Calculated properties

According to PET-OMat-S (machine-learned potential), RuCoNi2Si8 (ruthenium cobalt nickel silicide) (P2/m) (-1.2% biaxial strain in the (001) plane) has an energy relative to the unstrained cell of 1.881 meV/atom and a mean in-plane stress, positive in tension of -1.779 GPa. At the r2SCAN meta-GGA level, NaNCO (R3m) (+2.4% uniaxial strain along [0001]) shows an energy relative to the unstrained cell of 2.114 meV/atom and a uniaxial stress, positive in tension of 2.051 GPa.